1. Cu2FeTi3S8 [R-3m]: r2SCAN mean Bader charge (Cu) 0.62 e, mean Bader charge (Fe) 1.25 e, mean Bader charge (Ti) 1.83 e, mean Bader charge (S) -1.00 e
2. Co2TeSeBr2 [Pmm2]: r²SCAN+rVV10 mean Bader charge (Co) 0.53 e, mean Bader charge (Te) 0.11 e, mean Bader charge (Se) -0.34 e, mean Bader charge (Br) -0.41 e
3. GaCrS3 [Pnma]: r2SCAN mean Bader charge (Ga) 1.31 e, mean Bader charge (Cr) 1.42 e, mean Bader charge (S) -0.91 e
4. Ce4B4At5 [C2/m]: r²SCAN+rVV10 mean Bader charge (Ce) 1.57 e, mean Bader charge (B) -0.74 e, mean Bader charge (At) -0.66 e
5. ZrTaFe2 [P4/mmm]: r2SCAN mean Bader charge (Zr) 1.23 e, mean Bader charge (Ta) 0.79 e, mean Bader charge (Fe) -1.01 e
6. Mg2Ag6Zn3 [C2/m]: r2SCAN mean Bader charge (Mg) 1.57 e, mean Bader charge (Ag) -0.54 e, mean Bader charge (Zn) 0.05 e
7. RuSi [Pnma]: r2SCAN mean Bader charge (Ru) -0.65 e, mean Bader charge (Si) 0.65 e
8. Rb3Na2RhF9 [P-3m1]: r2SCAN mean Bader charge (Rb) 0.90 e, mean Bader charge (Na) 0.90 e, mean Bader charge (Rh) 2.01 e, mean Bader charge (F) -0.72 e